{"formula": "(10-10)-oriented PtNiTe2 surface", "sg": "P-3m1", "case": "slab thickness = 10.8 Å", "xc": "DFT-PBE", "mean distance to the nearest neighbour [Å]": 2.680, "distance between the film's outermost nuclei [Å]": 9.455, "shortest distance between two atoms [Å]": 2.644}
{"formula": "(010)-oriented OsSbSe surface", "sg": "P2_1/c", "case": "slab thickness = 9.5 Å", "xc": "DFT-PBEsol", "mean distance to the nearest neighbour [Å]": 2.469, "distance between the film's outermost nuclei [Å]": 8.155, "shortest distance between two atoms [Å]": 2.339}